Computed values

β-Si3N4(0001) with 6.0 OH and 6.0 NH per nm², reaction BuSH → SBu* + H* (by S-H scission, opening one of the surface's Si-N bonds; BuSH = butanethiol), 1.50 nm² cell, gas at 10 Pa / transition-state theory on r²SCAN+rVV10 (remark: this method missed its lab check on sticking probabilities; a higher saddle may lie on the way; a lower path may exist; the slab has a lower form; with estimated vibrations) / log10(ν / s⁻¹) of the reaction out of the adsorbed state at 250 °C: 11.1 / log10[k(250 °C)/s⁻¹] for the adsorbed precursor state reacting: -11.9